Simulation summary

[HSE06 on r²SCAN geometries] amorphous Ga-Zn-O with Ga:Zn = 2:1, Ga atom (bonded to 4 O; 3.94 Å from the defect) at interstitial H (charge -1; as a hydroxyl; nearest metals Ga at 2.4 Å, Zn at 2.5 Å, Zn at 2.7 Å, Ga at 3.2 Å and Ga at 3.2 Å) (remark: such values missed their lab check; a learned potential made the glass; metals trap two of the electrons): ⁷¹Ga C_Q = 19.0 MHz